orthorhombic Al4YZn (Immm)
functional: rVV10
electronic density of states near the Fermi level (within about 0.2 eV): 0.347 states/eV per atom

MgZrCu (P4/nmm)
functional: LDA
mean atomic volume: 17.7 Å3/atom